## c-silicon, complex of a nitrogen interstitial and a tin substitutional, charge 0, Cs symmetry
r2SCAN results
⟨d(N–Si)⟩ (defect N, 3 neighbors, 64-site cell, 1 k-point): 1.743 Å
total spin moment m<sub>spin</sub>: 1 μB